Simulation summary

| formula | case | theory | remark | result |
|---|---|---|---|---|
| amorphous In-Zn oxide (In:Zn = 1:1) | In atom (bonded to 6 O; 2.90 Å from the defect) at interstitial H (charge -1; as a hydroxyl; nearest metals In at 2.5 Å, In at 2.5 Å, In at 2.7 Å, Zn at 2.8 Å and In at 2.9 Å) | HSE06 on r2SCAN geometries | such values missed their lab check, which had only other elements; a learned potential made the glass; it may ionize in a larger cell; metals trap two of the electrons, and in HSE06 such forms are almost never as stable as charge +1 | ¹¹⁵In nuclear quadrupole coupling constant (C_Q) 194 MHz |
| amorphous In-Ga-Zn oxide (In:Ga:Zn = 2:3:1) | In atom (bonded to 6 O at 2.09 to 2.61 Å), defect-free, quenched sample 7 | r2SCAN | such values missed their lab check, which had only other elements; a learned potential made the glass | ¹¹⁵In nuclear quadrupole coupling constant (C_Q) 173 MHz; quadrupolar asymmetry 0.40 |
| amorphous In-Ga-Zn oxide (In:Ga:Zn = 5:1:6) | In atom (bonded to 5 O; 3.47 Å from the defect) at interstitial H (charge -1; as H on metal; nearest metals Zn at 1.6 Å, In at 2.0 Å, In at 3.3 Å, In at 3.3 Å and Zn at 3.4 Å) | LAK on r2SCAN geometries | such values missed their lab check, which had only other elements; a learned potential made the glass; usually not the lowest form at this charge | ¹¹⁵In nuclear quadrupole coupling constant (C_Q) 246 MHz |
| amorphous oxide with a metal composition of In:Ga:Zn = 10:1:1 | In atom (bonded to 5 O at 2.04 to 2.19 Å), quenched, defect-free, sample ID 7 | HSE06 on r2SCAN geometries | such values missed their lab check, which had only other elements; a learned potential made the glass | ¹¹⁵In nuclear quadrupole coupling constant (C_Q) 298 MHz |
| a-InZnO (In:Zn = 2:1) | In atom (bonded to 6 O; 3.84 Å from the defect) at an O vacancy holding two H (charge 0; as two H on metals; the missing O was bonded to 3 In and 1 Zn; nearest metals In at 2.0 Å, In at 2.1 Å, In at 2.4 Å, Zn at 2.7 Å and In at 3.3 Å) | r2SCAN | such values missed their lab check, which had only other elements; a learned potential made the glass | ¹¹⁵In nuclear quadrupole coupling constant (C_Q) 320 MHz; quadrupolar asymmetry 0.80 |
| amorphous oxide with a metal composition of In:Ga:Zn = 3:1:1 | In atom (bonded to 6 O at 2.15 to 2.28 Å), quenched, defect-free, sample ID 5 | HSE06 on r2SCAN geometries | such values missed their lab check, which had only other elements; a learned potential made the glass | ¹¹⁵In nuclear quadrupole coupling constant (C_Q) -130 MHz |
| a-InGaO (In:Ga = 1:2) | In atom (bonded to 6 O at 2.05 to 2.62 Å), quenched, defect-free, sample ID 3 | HSE06 on r2SCAN geometries | such values missed their lab check, which had only other elements; a learned potential made the glass | ¹¹⁵In nuclear quadrupole coupling constant (C_Q) 422 MHz |
| amorphous In-Ga-Zn oxide (In:Ga:Zn = 4:1:1) | In atom (bonded to 5 O; to 6 O without the defect; 2.57 Å from the defect) at an O vacancy holding two H (charge +2; as one H on metal and a hydroxyl; the missing O was bonded to 4 In; nearest metals In at 2.1 Å, In at 2.3 Å, In at 2.5 Å, In at 2.6 Å and Ga at 3.3 Å) | r2SCAN | such values missed their lab check, which had only other elements; a learned potential made the glass | ¹¹⁵In nuclear quadrupole coupling constant (C_Q) -286 MHz; quadrupolar asymmetry 0.26 |